Simulation summary

| crystal | symmetry | case | method | remark | result |
|---|---|---|---|---|---|
| TiNbSi4 | C2/m | - | SCAN+rVV10 | doubtful: it includes the strain energy of another functional's geometry | formation energy per atom -0.46 eV atom⁻¹ |
| alpha-TcCl$_3$ | - | ruthenium dopant on a technetium site, on 1 of 6 sublattice sites | r²SCAN+rVV10 | doubtful: the cells may be in different spin or electronic states, so their differences needn't come from the stated change | substitution energy E$_{sub}$ 0.94 eV |
| TaWCr$_2$ (110) surface | #225 | 6.4 Å thick film | MGGAC | - | DOS within ~0.2 eV of E$_F$ 1.203 states/eV per atom |
| Mg$_3$La$_4$Ge | #123 | - | MVS | - | calculated bandgap 0.00 eV |
| V$_4$W$_3$ | #139 | - | PET-OMAD-S (machine-learned potential) | without LO-TO splitting | top zone-centre optical mode 301 cm^-1 |
| ScZr2Bi | Cmcm | (001) surface, 6.4 Å film | DFT (PBEsol) | - | DOS within ~0.2 eV of E$_F$ 1.057 states/eV per atom |
| MgZr$_3$Rh$_4$ | #166 | - | SevenNet-l3i5 (machine-learned potential) | - | volume per atom 17.5 Å3/atom |
| YZr$_2$N$_3$ (11$\bar{2}$0) surface | #164 | 9.8 Å thick film | r²SCAN+SOC | - | vacuum work function 2.79 eV |
| LaCuAlSi2 | I-4m2 | - | r2SCAN meta-GGA | - | a 4.122 Å; lattice parameter c 10.68 Å |
| CsAgZrF$_6$ | #149 | neutral vacancy on the fluorine sublattice, 54 atoms/cell | r2SCAN meta-GGA | - | average outward relaxation of the first-neighbor shell around the defect 0.137 Å; maximum host-atom displacement Δr$_{max}$ 2.144 Å |
| CoPdSb$_2$ (10$\bar{1}$0) surface | #164 | 17.1 Å thick film | r²SCAN+rVV10 | - | surface energy 1.17 J m-2 |
| Fe5Ni3 | Cmmm | neutral Fe-on-Ni antisite (next to 8 Fe and 4 Ni), 32-atom cell, Ni-rich | r2SCAN meta-GGA | doubtful: it relaxed to a cell whose proportions differ from the given one's by over 8% | E$_f$ 0.47 eV |
| Hf2TaMoSi2 | Pmc21 | Nb substituting for Ta, 1 in 4 | optB88-vdW | - | DOS within ~0.4 eV of E$_F$ 0.315 states/eV per atom |
| FeNi5 | P4/mmm | (101) surface, 11.9 Å film | HSE06 hybrid DFT | doubtful: it includes the strain energy of another functional's geometry | surface energy 1.56 J m-2 |
| KIrF$_6$ (11$\bar{2}$0) surface | #166 | 15.2 Å thick film | HSE06 hybrid DFT | - | electron affinity 6.97 eV |
| CoPtNi$_2$ | #139 | - | optB88-vdW | doubtful: it includes the strain energy of another functional's geometry | formation energy per atom -0.03 eV atom⁻¹ |
| V$_5$Cr | #65 | - | PET-OMat-S (machine-learned potential) | without LO-TO splitting | top zone-centre optical mode 285 cm^-1 |
| ordered In$_{0.2}$Al$_{0.8}$N (100) surface | #82 | 10.6 Å thick film | HISS | doubtful: it includes the strain energy of another functional's geometry | surface energy 3.79 J m-2 |
| MgZr$_4$Se$_8$ | #12 | tellurium dopant on a selenium site (site 1 of 3), on 1 of 16 sublattice sites | GFN1-xTB (tight binding) | doubtful: it relaxed to a cell whose proportions differ from the given one's by over 8% | DOS within ~0.4 eV of E$_F$ 1.931 states/eV per atom |
| RbZnP (11$\bar{2}$0) surface | #187 | 8.1 Å thick film | HISS+SOC | - | calculated E$_g$^dir 2.119 eV |
| ScBi3O6 | P21/c | - | HSE06 hybrid DFT | - | calculated largest energy gap near the Fermi level 3.367 eV; calculated E$_{LUMO}$ − E$_{HOMO}$ 3.367 eV |
| tetragonal SrCuO$_2$ | - | iron dopant on a copper site, on 1 of 8 sublattice sites | HISS | - | total magnetization of the cell 3 μ_B; maximum site-projected spin moment 3.385 μ_B |
| IrRh$_2$NiAl$_4$ | #166 | - | DFT (PBEsol) | - | DOS within ~0.4 eV of E$_F$ 0.478 states/eV per atom |
| 211 MAX phase Ta$_2$AlC | - | - | SOGGA | - | DOS within ~0.4 eV of E$_F$ 0.319 states/eV per atom |